[r²SCAN+rVV10] Y3TaO7 (100)/GeSe (001) stack: interface separation energy = 0.98 J/m², closest atomic contact across the interface = 1.89 Å, dipole-induced potential shift at the interface = -2.37 eV
[r2SCAN] Al3Os on amorphous SiO2 (remark: a learned potential made the glass): EWF = 3.969 eV, vacuum work function of the separated metal slab = 4.038 eV, work of separation W_sep without relaxation = 1.052 J/m²